First-principles data

| compound | space group | system | method | remark | result |
|---|---|---|---|---|---|
| europium(II) thiosilicate | P2<sub>1</sub>/m, No. 11 | neutral Eu monovacancy (V<sub>Eu</sub>) (site 1 of 2), supercell of 28 atoms | DFT-PBEsol | - | total magnetic moment per cell 47 μB; maximum local spin moment 6.689 μB |
| NiCoIr<sub>2</sub> | I4/mmm, No. 139 | Zn atom occupying a Co lattice site (Zn<sub>Co</sub>), with 20% zinc | PBEsol+SOC | doubtful | total magnetic moment per cell 2.756 μB |
| MnCaSrSe<sub>3</sub> | Cmcm, No. 63 | I atom occupying a Se lattice site (I<sub>Se</sub>) (6-fold site), 1 in every 18 substituted | DFT (r2SCAN) | not the ground state | total magnetic moment per cell 29 μB; maximum local spin moment 4.331 μB |
| double perovskite InOsCa<sub>2</sub>O<sub>6</sub> | - | neutral F interstitial defect (F<sub>i</sub>), supercell of 40 atoms | BEEF-vdW | not the ground state | total magnetic moment per cell 11 μB; maximum local spin moment 1.981 μB |
| Fe<sub>4</sub>CaSr<sub>3</sub>O<sub>12</sub> | Amm2, No. 38 | neutral Sr monovacancy (V<sub>Sr</sub>) (site 3 of 3), supercell of 40 atoms | DFT-PBEsol | doubtful | total magnetic moment per cell 26.13 μB |
| corundum-type gallium sesquioxide | - | W atom occupying a Ga lattice site (W<sub>Ga</sub>), 1 in every 16 substituted | DFT (r2SCAN) | - | total magnetic moment per cell 2.926 μB |
| MgLa2GeO6 | R-3 | Bi substituting for Ge, 1 in 7 | r2SCAN-L | - | total magnetic moment per cell 1 μB; maximum local spin moment 0.260 μB |
| Al<sub>5</sub>InAs<sub>3</sub>Sb<sub>3</sub> | P3m1, No. 156 | Pb atom occupying an In lattice site (Pb<sub>In</sub>), 1 in every 4 substituted | optB88-vdW | doubtful: the moment doesn't fit the electron count, so bands are partly filled on this k-mesh | total magnetic moment per cell 0.556 μB; maximum local spin moment 0.100 μB |
| Na2Ga2GeSe6 | Fdd2 | In substituting for Ge, 1 in 4 | r2SCAN+rVV10 | doubtful: the moment doesn't fit the electron count, so bands are partly filled on this k-mesh | total magnetic moment per cell 0.595 μB; maximum local spin moment 0.081 μB |
| CsYZnTe3 | Cmcm | Ni substituting for Zn, 1 in 6 | DFT-PBEsol | doubtful: the moment doesn't fit the electron count, so bands are partly filled on this k-mesh | total magnetic moment per cell 1.753 μB; maximum local spin moment 0.842 μB |
| LuYO<sub>3</sub> | Cm, No. 8 | Zr atom occupying a Lu lattice site (Zr<sub>Lu</sub>) (site 2 of 3), 1 in every 6 substituted | DFT (r2SCAN) | - | total magnetic moment per cell 1 μB; maximum local spin moment 0.373 μB |
| paraelectric barium aluminum oxide | - | Pb atom occupying an Al lattice site (Pb<sub>Al</sub>), with 25% lead | DFT-PBEsol | doubtful: the moment doesn't fit the electron count, so bands are partly filled on this k-mesh | total magnetic moment per cell 0.611 μB; maximum local spin moment 0.138 μB |
| orthorhombic perovskite barium metatitanate | - | Ir atom occupying a Ti lattice site (Ir<sub>Ti</sub>), with 25% iridium | DFT-PBEsol | - | total magnetic moment per cell 1 μB; maximum local spin moment 0.464 μB |
| Zn<sub>3</sub>Mn<sub>3</sub>Ba<sub>3</sub>Se<sub>8</sub>S | P1, No. 1 | pair in the middle configuration | DFT (LDA) | not the ground state | total magnetic moment per cell 30 μB; maximum local spin moment 4.567 μB |
| Cs2NaAsBr6 | Fm-3m | neutral H interstitial, 30-atom cell | BEEF-vdW | - | total magnetic moment per cell 1 μB; maximum local spin moment 0.176 μB |
| manganese monoselenide | Pmm2, No. 25 | Ag atom occupying a Mn lattice site (Ag<sub>Mn</sub>) (7-fold site), 1 in every 12 substituted | DFT-PBEsol | doubtful: the moment doesn't fit the electron count, so bands are partly filled on this k-mesh | total magnetic moment per cell 4.125 μB; maximum local spin moment 3.715 μB |
| Be<sub>2</sub>LiNaAs<sub>2</sub> | P-3m1, No. 164 | neutral interstitial Be (Be<sub>i</sub>), supercell of 54 atoms | RS-DDH | doubtful | total magnetic moment per cell 0.000 μB |
| AlCoCl<sub>6</sub> | - | neutral Co monovacancy (V<sub>Co</sub>) in a sheet, supercell of 32 atoms | DFT (LDA) | - | total magnetic moment per cell 2.995 μB; maximum local spin moment 0.300 μB |
| Zn<sub>5</sub>Hg<sub>3</sub>S<sub>8</sub> | Pm, No. 6 | neutral Hg monovacancy (V<sub>Hg</sub>) (site 3 of 3), supercell of 32 atoms | r2SCAN+rVV10 | doubtful: the moment doesn't fit the electron count, so bands are partly filled on this k-mesh | total magnetic moment per cell 1.171 μB; maximum local spin moment 0.208 μB |
| OsCd2C6N6 | P-31m | neutral Cd vacancy, 30-atom cell | DFT (LDA) | - | total magnetic moment per cell 1.998 μB; maximum local spin moment 0.521 μB |
| CoSr<sub>2</sub>B<sub>2</sub>O<sub>6</sub> | C2/m, No. 12 | La atom occupying a Sr lattice site (La<sub>Sr</sub>), 1 in every 6 substituted | DFT-PBEsol | not the ground state | total magnetic moment per cell 8 μB; maximum local spin moment 2.354 μB |
| Zn<sub>5</sub>Cd<sub>3</sub>S<sub>4</sub>Te<sub>4</sub> | P3m1, No. 156 | Sb atom occupying a Te lattice site (Sb<sub>Te</sub>) (site 4 of 4), 1 in every 12 substituted | vdW-DF2 | doubtful: the moment doesn't fit the electron count, so bands are partly filled on this k-mesh | total magnetic moment per cell 0.766 μB; maximum local spin moment 0.105 μB |
| AlInAsSb | P3m1, No. 156 | neutral Al-on-As antisite defect (Al<sub>As</sub>), supercell of 36 atoms | DFT (r2SCAN) | doubtful: the moment doesn't fit the electron count, so bands are partly filled on this k-mesh | total magnetic moment per cell 1.5 μB; maximum local spin moment 0.198 μB |
| SrI2 | Pbca | Te substituting for I (3-fold site), 1 in 16 | r2SCAN+D3(BJ) | - | total magnetic moment per cell 1 μB |